DFT results

| Compound | Space group | System | Method | Remark | log10 of the vacancy concentration per host atom required to trap 50% of the Br at 100 °C | log10 of the vacancy concentration per host atom required to trap 50% of the Br at 400 °C | log10 of the vacancy concentration per host atom required to trap 50% of the Br at 800 °C |
|---|---|---|---|---|---|---|---|
| NiSi | Pnma | Br bound to the Si vacancy | PBEsol on rescaled r²SCAN geometries | not checked against measurements; the small cell strains the interstitial, raising its energy | -56.6 | -31.4 | -19.7 |
| Ru₂Al₃ | I4/mmm | Br bound to the Al vacancy, energetically most favorable Al site | PBEsol on rescaled r²SCAN geometries | not checked against measurements; the small cell strains the interstitial, raising its energy | -83.4 | -46.5 | -29.4 |